near-interfacial H_i defect in the SiO2-on-Si(001) structure (model #2), 1.4 Å into Si from interface 1, 2 Si bonds at q = +1, 1 Si bonds at q = -1 by hybrid DFT (HSE06) (remark: one site in one model; includes a wider rearrangement of the stack; this method missed its lab check) → ε(0/-1) − E_VBM, a-SiO2 4.67 eV, E_C − E_t (0/-1, a-SiO2) 2.80 eV
interstitial hydrogen near the SiO2-on-Si0.5Ge0.5(001) interface, Si0.5Ge0.5 strained to Si, depth of 0.6 Å in amorphous SiO2 from interface 1, 1 Si neighbor(s) in charge state +1, 1 Si neighbor(s) in charge state -1 by hybrid DFT (HSE06) (remark: one site in one model; includes a wider rearrangement of the stack; its rebonding leaves an atom further out short of a bond; this method missed its lab check) → ε(0/-1) − E_VBM, a-SiO2 4.72 eV, E_C − E_t (0/-1, a-SiO2) 2.75 eV
an O vacancy near the interface of SiO2 on 4H-SiC(1-100), 2.0 Å into the amorphous SiO2 from interface 1, at a site bonded to 2 Si by hybrid DFT (HSE06) (remark: one site in one model; one charge is only metastable; a nearby site is lower; a lower state of another sort isn't counted; this method missed its lab check) → ε(+1/0) − E_VBM, a-SiO2 1.53 eV, E_C − E_t (+1/0, a-SiO2) 5.95 eV